Computed values

## w-Zn₀.₆₇Mg₀.₃₃O with 12.5% Sc and 6.25% compensating vacancies on the cation sublattice, zero external stress, random alloy modelled by one Zn₂₃Mg₁₆Sc₆O₄₈ SQS
GGA-PBEsol results
remark: not checked against measurements
longitudinal sound speed along c at open circuit: 5.62 km/s